DFT results

- wurtzite aluminum nitride, substitutional Be impurity at the Al site (Be_Al), q = -1: DFT (r2SCAN) mean QTAIM charge q(N) of 4 atoms 1.8 Å from the centre of the defect -2.39 e, mean QTAIM charge q(Al) of 6 atoms 3.0 Å from the centre of the defect 2.40 e, mean QTAIM charge q(Al) of 5 atoms 3.1 Å from the centre of the defect 2.40 e, Bader effective charge of an individual N atom at a distance of 3.1 Å from the defect center -2.40 e
- bare GaN(10-10), Cl atom (bonded to Ga of the surface) of reacted HCl (split into Cl (on Ga) and H (on N)), coverage 1.01 per nm²: r²SCAN+rVV10 (remark: other products may be lower) Cl–Ga(surf) bond length 2.17 Å, perpendicular height above the outermost heavy atom of the adsorbate-free substrate 2.2 Å